Calculated properties

| compound | case | functional | remark | result |
|---|---|---|---|---|
| amorphous phase of In-Ga-Zn-O with 1:4:1 cation stoichiometry | O atom (bonded to 2 Ga and 1 Zn; 3.61 Å from the defect) at an O vacancy holding two H (charge 0; as two H on metals; the missing O was bonded to 2 Ga and 1 Zn; nearest metals Ga at 1.8 Å, Ga at 2.4 Å, Zn at 2.6 Å, Ga at 3.0 Å and Ga at 3.6 Å) | LAK on r2SCAN geometries | such values missed their lab check; a learned potential made the glass; includes a lasting rearrangement of the glass | ¹⁷O quadrupolar coupling constant C_Q 5.16 MHz |
| amorphous phase of In-Ga-Zn-O with 2:1:2 cation stoichiometry | O atom (of a hydroxyl; neighbours Zn at 1.95 Å (which has 4 O), Zn at 1.99 Å (4 O), Zn at 2.10 Å (4 O); H at 1.023 and 2.28 Å; 1.02 Å from the defect) at two interstitial H from a split H2 (charge 0; as one H on metal and a hydroxyl; the metals nearest to either H are In at 1.9 Å, Zn at 2.4 Å, Zn at 2.4 Å, Zn at 2.5 Å and Zn at 2.5 Å) | LAK on r2SCAN geometries | such values missed their lab check; a learned potential made the glass | ¹⁷O quadrupolar coupling constant C_Q -2.96 MHz; η (EFG) 0.54 |
| amorphous GaZnO_x (Ga/Zn = 2/1) | O atom (bonded to 3 Ga; 4.00 Å from the defect) at an O vacancy holding two H (charge 0; as two H on metals; the missing O was bonded to 2 Ga and 1 Zn; nearest metals Ga at 1.7 Å, Zn at 1.8 Å, Ga at 2.1 Å, Ga at 3.0 Å and Ga at 3.3 Å) | r2SCAN | such values missed their lab check; a learned potential made the glass | ¹⁷O quadrupolar coupling constant C_Q 5.08 MHz; η (EFG) 0.86 |
| amorphous InZnO_x (In/Zn = 1/5) | O atom (bonded to 4 Zn; 3.17 Å from the defect) at interstitial H (charge +1; as a hydroxyl; nearest metals Zn at 2.4 Å, Zn at 2.4 Å, Zn at 2.5 Å, Zn at 2.8 Å and Zn at 2.8 Å) | r2SCAN | such values missed their lab check; a learned potential made the glass | ¹⁷O quadrupolar coupling constant C_Q 3.80 MHz; η (EFG) 0.35 |
| amorphous Ga-Zn oxide (Ga:Zn = 1:1) | O atom (bonded to 2 Ga and 1 Zn; 2.75 Å from the defect) at an O vacancy with one H 2.2 Å away (charge -1; as H on metal; the missing O was bonded to 1 Ga and 3 Zn; the metals nearest to the vacant site are Zn at 1.5 Å, Zn at 1.9 Å, Zn at 2.1 Å, Ga at 2.3 Å and Ga at 3.4 Å) | LAK on r2SCAN geometries | such values missed their lab check; a learned potential made the glass; the structure isn't a minimum in HSE06; metals trap two of the electrons | ¹⁷O quadrupolar coupling constant C_Q 4.77 MHz |
| amorphous In-Ga-Zn oxide (In:Ga:Zn = 1:3:2) | O atom (bonded to 1 In and 2 Ga; 3.63 Å from the defect) at interstitial H (charge -1; as H on metal; nearest metals Ga at 1.8 Å, In at 2.1 Å, Ga at 2.5 Å, Zn at 2.6 Å and Ga at 2.6 Å) | HSE06 on r2SCAN geometries | such values missed their lab check; a learned potential made the glass; usually not the lowest form at this charge | ¹⁷O quadrupolar coupling constant C_Q 5.16 MHz |
| amorphous phase of In-Ga-Zn-O with 1:3:6 cation stoichiometry | O atom (bonded to 1 Ga and 3 Zn; 3.83 Å from the defect) at interstitial H (charge +1; as a hydroxyl; nearest metals Zn at 2.3 Å, Zn at 2.4 Å, Zn at 2.5 Å, Ga at 2.8 Å and Zn at 2.8 Å) | HSE06 on r2SCAN geometries | such values missed their lab check; a learned potential made the glass | ¹⁷O quadrupolar coupling constant C_Q -3.04 MHz |
| amorphous InGaO_x (In/Ga = 1/5) | O atom (bonded to 1 In and 2 Ga at 1.84 to 2.09 Å), defect-free, quenched sample 3 | LAK on r2SCAN geometries | such values missed their lab check; a learned potential made the glass | ¹⁷O quadrupolar coupling constant C_Q 4.45 MHz |